DFT results

formula; space group; case; method; remark; result; expt.
TaTi3P2; I4mm; -; HSE06; doubtful: the average over energy may be far from the value at the Fermi level itself, and can even change the other way; N(E) within ~0.2 eV of E_F 0.378 states/eV per atom; -
Ga3AlN2As2; P3m1; -; HSE06; -; formation energy per atom -0.27 eV per atom; -
La2ScSn2; Immm; -; PBEsol; -; bulk modulus K 62 GPa; -
LuSe3; Cmcm; on the lattice of ScSe3; r2SCAN+D3(BJ); -; "average nearest-neighbor distance ⟨d_NN⟩ 2.743 Å; average distance from the Lu site to its 9 nearest neighbors 2.901 Å"; -
Au2InSb; P-1; -; r2SCAN; -; "N(E) within ~0.4 eV of E_F 0.390 states/eV per atom; energy relative to the Pm ordering 0.391 meV per atom"; -
LiHg2TlS4; I-42m; -; HSE06; -; calculated electronic band gap 1.37 eV; -
CSi7; P-4m2; -1.5% uniaxial strain along [110]; r2SCAN; -; "length of lattice vector a 3.629 Å; cell length c 10.47 Å; volumetric mass density 2.513 g/cm³; average nearest-neighbor distance ⟨d_NN⟩ 2.211 Å; minimum first-shell coordination distance d_min of C 2.068 Å; longest C bond length in the first coordination shell 2.068 Å"; -
ZnGeP2; Pmm2; -; HSE06; -; "lowest photon energy hν with α ≥ 10 μm⁻¹ 2.546 eV; reflectance R at λ = 589 nm 29.20 %; 589 nm refractive index 3.336; extinction coefficient κ (λ = 589 nm) 0.217; 193 nm refractive index 2.205; extinction coefficient κ (λ = 193 nm) 2.699"; ZnGeP2 (I-42d): refractive index 3.14 (at 2300 nm)
TiNbC; P3m1; P3m1 order with 25% unlike pairs; r2SCAN+rVV10; doubtful: it includes the strain energy of another functional's geometry; formation energy per atom -0.67 eV per atom; -
wurtzite-stannite Cu2ZnSnS4; -; at 4 GPa; PBEsol; -; calculated direct gap E_g,dir 0.196 eV; -
Cr2O; Pbcn; -; PBEsol; -; bulk modulus K 280 GPa; -
ScB4As5; I-4; -; GFN1-xTB (tight binding); -; bulk modulus K 144 GPa; -
C14H10N4O4; P-1; -; HSE06+D3; -; calculated direct gap E_g,dir 4.282 eV; -
RhC6N6H3; P-31m; on the lattice of CoC6N6H3; HSE06; -; "average nearest-neighbor distance ⟨d_NN⟩ 1.211 Å; average distance from the Rh site to its 6 nearest neighbors 1.962 Å"; -
SrPtAs2; Cmcm; -; PET-OMat-S (machine-learned potential); -; lowest optical-branch frequency at the BZ center (negative for an imaginary mode) 38.06 cm^-1; -
AuRhO2; R-3m; +1.8% shear strain between [1-100] and [0001]; SCAN0; doubtful; calculated direct gap E_g,dir 3.463 eV; -